DFT results

Task: estimate the r2SCAN with HSE06 band edges result for Ga₂AsP(001) contacted by LaRh₂ (remark: this method failed its lab check).
Answer: electron barrier 0.91 eV and hole barrier 0.90 eV